## CaMnSb2 (P4/nmm), (101) surface, 11.9 Å film
PBEsol+DMFT results
remark: not the ground state
largest screened d-shell local moment in the paramagnetic phase: 3.422 μB
maximum instantaneous local moment of a d shell: 3.576 μB

## ordered Cd0.625Hg0.375Se0.5Te0.5 (Pm), substitutional Ga impurity at the Hg site (site 1 of 3), sublattice concentration 1/6
r2SCAN results
calculated HOMO-LUMO energy gap ΔE_HL: 0.000 eV